Calculated properties

At the PBEsol level, LiPbRhTi in F-43m, cubic shows a calculated smallest direct gap of 1.389 eV. At the PET-OMat-S (machine-learned potential) level, LaCd5 in P6/mmm shows an elastic constant C44 of 24.76 GPa, a Poisson's ratio (Hill average) of 0.318, a longitudinal speed of sound in a polycrystal of 3.290 km/s, a transverse speed of sound in a polycrystal of 1.700 km/s and an elastic Debye temperature of 194.0 K. According to RPA@PBEsol, Rh3Ru in Pm-3m, cubic (remark: doubtful: it includes the strain energy of another functional's geometry) has a formation energy of 0.03 eV/atom. According to r²SCAN+D3(BJ)-ATM, As2GaInO8 in C2, monoclinic has a mean electronic relative permittivity of 2.942 and a long-wavelength refractive index (mean over directions) of 1.715. According to r²SCAN+D3(BJ), As2S6Ti in R3, rhombohedral ((0001)-plane biaxial strain: -0.75%) (remark: without LO-TO splitting) has a highest zone-center phonon frequency of 418 cm-1. At the LDA level, ZnPbP2 in I-42d (+2% biaxial strain in the (001) plane) shows a lowest optical phonon at the zone centre (negative if imaginary) of 65.35 cm⁻¹. At the r²SCAN+D3(BJ) level, Cs2Na2HgP2 in R-3m (remark: without LO-TO splitting) shows a highest zone-center phonon frequency of 343 cm-1. According to LDA, P2Se in P21/m, monoclinic ((001)-plane biaxial strain: +0.75%) has a volume of 19.9 Å³/atom.